Calculated properties

We ran HSE06//r2SCAN+rVV10 on the reaction HCl(g) → HCl(surface, split or whole) on Ge(110), with one H on each top Ge atom, after adsorbing 4.4 HCl per nm² (1.36 nm² cell) (remark: r2SCAN+rVV10 missed its lab check on metals; a rebuilt layer, which a real surface needn't reach) and found that its mean reaction energy between zero coverage and this coverage is -0.08 eV and its mean differential reaction energy over the coverage step from 2.9 per nm² to this coverage is -0.10 eV.